{"formula": "bare TiN(100) slab", "case": "reaction [C6H6N]* + MoCl5 → Cl* + [C6H6N]MoCl4 at a full inhibitor layer of aniline (bound by aniline → C6H6N* + ½ H2; 4.5 per nm²), 1.78 nm² surface unit cell", "xc": "r²SCAN+rVV10", "remark": "not checked against measurements; in the adsorbed product the ligand only bridges to the surface; other bonds change too", "reaction energy (from the separated reactants to the adsorbed products) [eV]": -1.51}
{"formula": "reaction C6H6* → CHCHCHCHCHCH* on W(110)", "xc": "r²SCAN+rVV10//rev-vdW-DF2", "remark": "not checked against measurements", "reaction energy (each species adsorbed separately) [eV]": -0.64}
{"formula": "splitting of Co(CO)4* into co-products Co(CO)3* and CO* on the (0001) face of cobalt", "xc": "RPBE//rev-vdW-DF2", "remark": "this method puts whole depositions too far uphill; a ligand is bound by another atom than usual", "reaction energy (each species adsorbed separately) [eV]": -0.46}
{"formula": "the reaction Al(CH3CH(CH2)CH3)(hfac)* → Al(hfac)* + CH3CH(CH2)CH3* on Al-terminated θ-CuAl2(001)", "case": "hfac: hexafluoroacetylacetonate", "xc": "r²SCAN+rVV10//rev-vdW-DF2", "remark": "this method puts whole depositions too far uphill", "reaction energy (each species adsorbed separately) [eV]": 0.98}
{"formula": "a-HfO2 with an OH site density of 6.7 sites/nm²", "case": "reaction O-H* + Ru(dmpd)2 → O-Ru(dmpd)* + Hdmpd (Ru(dmpd)2 = bis(2,4-dimethylpentadienyl)ruthenium), 1.19 nm² surface unit cell", "xc": "rev-vdW-DF2//r²SCAN+rVV10", "remark": "not checked against measurements; one patch of a glass that a learned potential made", "reaction energy (from the separated reactants to the adsorbed products) [eV]": -0.21, "reaction energy (from the separated reactants to the separated products) [eV]": 0.43, "desorption energy of the gaseous product [eV]": 0.64}
{"formula": "amorphous MoO3 with 4.1 OH per nm² (a model of molybdenum's native oxide)", "case": "reaction O-[C3H9Si]* + Hf(NMe2)4 → O-Hf(NMe2)3* + [C3H9Si]NMe2 (Hf(NMe2)4 = tetrakis(dimethylamido)hafnium) at a full inhibitor layer of (dimethylamino)trimethylsilane (bound by SiMe3(NMe2) + H* → SiC3H9* + C2H7N; 2.7 per nm²), less one molecule per cell,, 1.46 nm² cell", "xc": "r²SCAN+rVV10", "remark": "not checked against measurements; a structure isn't fully relaxed; may be too low, as electrons probably enter the slab's coarsely sampled conduction band; one patch of a glass that a learned potential made", "reaction energy (from the separated reactants to the separated products) [eV]": -0.67}
{"formula": "otherwise clean Si(001)-2x1 strained in plane by +3.0%", "case": "reaction BH2* → BH* + H* (decomposition of an adsorbed fragment; the group's H moves to a surface Si atom that is three or more bonds from its site, and its B atom bonds to a surface Si atom that is two bonds from its site) at the two atoms of one dimer (Si-BH2 and Si-H), surface cell area 2.51 nm²", "xc": "RPBE//r²SCAN+rVV10", "remark": "not checked against measurements; a bare dimer is flat rather than buckled in some state; its electronic state is in doubt; on this stretched face a flat dimer may be lower; the surface rearranged as it relaxed", "reaction energy [eV]": -0.28}
{"formula": "the reaction SiF4* → SiF3* + F* on Ru/Si-terminated CsCl-type RuSi(110)", "xc": "RPBE//rev-vdW-DF2", "remark": "not checked against measurements", "reaction energy (each species adsorbed separately) [eV]": -0.06}
{"formula": "surface step HI* + O* → OH* + I* over Si-terminated NbSi2(10-12)", "xc": "optB88-vdW//rev-vdW-DF2", "remark": "not checked against measurements; the surface itself rearranges", "reaction energy (each species adsorbed separately) [eV]": -0.99}
{"formula": "cyclo[C(CH2CH2)CHCHCHCH]* + O* → cyclo[C(CHCH2)CHCHCHCH]* + OH* on Ru(10-11)", "xc": "optB88-vdW//rev-vdW-DF2", "remark": "not checked against measurements", "reaction energy (each species adsorbed separately) [eV]": -0.16}
{"formula": "reaction AlH(iPr-amd)* → AlH* + iPr-amd* on Al/Ni-terminated NiAl(110)", "case": "iPr-amd: N,N'-diisopropylacetamidinate", "xc": "optB88-vdW//rev-vdW-DF2", "remark": "this method puts whole depositions too far uphill", "reaction energy (each species adsorbed separately) [eV]": 0.86}
{"formula": "amorphous Al2O3 with 7.2 OH per nm²", "case": "reaction O-H* + Mo(MeCp)(CO)2(NO) → O-Mo(CO)2(NO)* + MeCpH (Mo(MeCp)(CO)2(NO) = dicarbonyl(methylcyclopentadienyl)(nitrosyl)molybdenum) at a full inhibitor layer of acetylacetone (enol) (bound by Hacac + OH* → C5H7O2* + H2O; 3.6 per nm²), 1.11 nm² cell", "xc": "optB88-vdW//r²SCAN+rVV10", "remark": "not checked against measurements; a surface atom is drawn up, over an unknown barrier; one patch of a glass that a learned potential made; the slab has a lower form", "reaction energy (from the separated reactants to the adsorbed products) [eV]": 1.52, "reaction energy (from the separated reactants to the separated products) [eV]": 1.32}
{"formula": "Si0.5Ge0.5(100)-(2×1), with one F on each dimer atom", "case": "etch step (*Ge)GeF3 + H(g) → *Ge• + GeHF3(g) (H• breaking the last Ge-Ge back bond; once the site has reacted with 2 F2), surface unit cell of 1.22 nm²", "xc": "r²SCAN+rVV10", "remark": "not checked against measurements; one random arrangement of the alloy", "reaction energy (from the separated reactants to the separated products) [eV]": -1.17}
{"formula": "reaction AlH(Cp)* → AlH* + (Cp)* on Al-terminated Al3Ti(110)", "xc": "rev-vdW-DF2", "remark": "this method puts whole depositions too far uphill", "reaction energy (each species adsorbed separately) [eV]": 0.40}
{"formula": "fragmentation of adsorbed Al(CH3)Cl2 into AlCl2 and CH3 adspecies on Al-terminated Al3Ta(110)", "xc": "rev-vdW-DF2", "remark": "this method puts whole depositions too far uphill", "reaction energy (each species adsorbed separately) [eV]": 0.65}
{"formula": "reaction CH* → C* + H* on Mo/N-terminated β-Mo2N(001)", "xc": "r²SCAN+rVV10//rev-vdW-DF2", "remark": "not checked against measurements", "reaction energy (each species adsorbed separately) [eV]": -0.20}
{"formula": "elementary step CH2NH* + * → CHNH* + H* on Mo(111)", "xc": "RPBE//rev-vdW-DF2", "remark": "not checked against measurements", "reaction energy (each species adsorbed separately) [eV]": 0.17}
{"formula": "Cl-covered Pt(111) (3.7 Cl atoms per nm² on the terrace)", "case": "etch step *PtCl3 + *Cl → PtCl4(g) (the Pt is an adatom, and takes Cl from the terrace), surface unit cell of 1.07 nm²", "xc": "rev-vdW-DF2//r²SCAN+rVV10", "remark": "not checked against measurements; its electronic state is in doubt; the open-shell product is less sure", "reaction energy (to the separated products) [eV]": 4.08, "desorption energy of the gaseous product [eV]": 4.02, "desorption energy of the gaseous product (from its lowest adsorbed form found) [eV]": 4.19}
{"formula": "the reaction CF3C(O)2CHC(CF3)O* → CHC(CF3)O* + CF3C(O)O* on Cu(111)", "xc": "r²SCAN+rVV10//rev-vdW-DF2", "remark": "not checked against measurements", "reaction energy (each species adsorbed separately) [eV]": -0.25}
{"formula": "the reaction C2* → 2 C* on Rh(111)", "xc": "rev-vdW-DF2", "remark": "not checked against measurements", "reaction energy (each species adsorbed separately) [eV]": -0.73}
{"formula": "amorphous SiO2 with 4.1 OH per nm²", "case": "reaction O-H* + SiMe2(nBu)(NMe2) → O-SiMe2(nBu)* + HNMe2 (SiMe2(nBu)(NMe2) = butyl(dimethylamino)dimethylsilane), 1.45 nm² cell", "xc": "r²SCAN+rVV10", "remark": "not checked against measurements; one patch of a glass that a learned potential made; the slab has a lower form", "reaction energy (from the separated reactants to the separated products) [eV]": -1.20}
{"formula": "reaction Rh(acac)(CO)2* + H* → Rh(CO)2* + Hacac* on Si-terminated MnP-type RhSi(011) (axes b < a < c)", "case": "Hacac: acetylacetone (enol), acac: acetylacetonate", "xc": "r²SCAN+rVV10//rev-vdW-DF2", "remark": "this method puts whole depositions too far uphill", "reaction energy (each species adsorbed separately) [eV]": -0.35}
{"formula": "β-Si3N4(0001) with 6.0 OH and 6.0 NH per nm²", "case": "reaction O-H* + HfCp(NMe2)3 → O-Hf(C5H5)(NMe2)2* + HNMe2 (HfCp(NMe2)3 = (cyclopentadienyl)tris(dimethylamido)hafnium), 1.50 nm² cell", "xc": "HSE06-D3(BJ)//r²SCAN+rVV10", "remark": "not checked against measurements; the gaseous product is hardly bound there; the slab has a lower form", "reaction energy (from the separated reactants to the adsorbed products) [eV]": -1.53}
{"formula": "the reaction Al(N(CH3)2)(C2H5)2* → Al(C2H5)2* + N(CH3)2* on Al/Sc-terminated Al3Sc(111)", "xc": "optB88-vdW//rev-vdW-DF2", "remark": "this method puts whole depositions too far uphill", "reaction energy (each species adsorbed separately) [eV]": 0.26}